First-principles data

compound, symmetry, functional, G [GPa], E [GPa]
K5BaPd9Se12, Fmm2, DFT (r2SCAN), 8, 23